Calculated properties

Crystal	Symmetry	System	Functional	Remark	Result
SnTiPb2O6	P4/mmm	-	DFT-PBE	doubtful	electron effective mass 0.76 electron masses
GaIn2HgMg2	Pm	using the Mg2HgIn2Pb cell parameters	DFT (r2SCAN)	-	density of states within about 0.4 eV of the Fermi level 0.407 states/eV per atom